Calculated properties

compound	space group	method	CBM effective mass [m₀]
CrF₈InNa₂	Cmmm	r²SCAN+U	5.80
C₂H₆SeSCl₂	P2₁	r²SCAN+rVV10	4.20
K2Ca2OsO6	C2/m	r2SCAN	30.00
C₇H₄CuNS₂	I4̄	r²SCAN+rVV10	6.90
C7H10N2O2	P-1	r²SCAN+rVV10	20.00
Br₆CsGePm	P312	r²SCAN+rVV10	1.90
CdSb₄Sn₂Zn	I4̄	HSE06+SOC	0.02
LaCu2AlS4	I222	r2SCAN	0.96
Na₂S₂SeZr	C2/m	r2SCAN	1.10
C₄H₈N₂O₃	P2₁	r²SCAN+rVV10	3.10
PrCuSe2	P21/c	r2SCAN	0.36
Br₇Fe₂Tl₂	Cm	r²SCAN+U+rVV10	14.00
C₁₀H₁₈Cl₂O₂	P2₁	r²SCAN+rVV10	3.70
CsHgRhF6	P312	r2SCAN	1.20
Ra2MnNpO6	Fm-3m	r²SCAN+U	6.20
CuK₂O₁₂Pu₃	C2/m	r2SCAN	4.20
Cs3SmP2S8	P21/c	r²SCAN+rVV10	1.10
BaLaMnO₄	Pnma	r²SCAN+U	16.00
Cl₂HN₃Sr₆	P3̄m1	r2SCAN	0.83
GaO₆PdRh	P4₂nm	r2SCAN	4.50
CFO₃Tl₃	P6₃/m	r2SCAN	0.85
HINa₂	P4/nmm	r2SCAN	0.51
C₁₀H₁₂BrNO₃	P2₁	r²SCAN+rVV10	3.10
CuLaO₃	P4/mbm	r2SCAN	0.86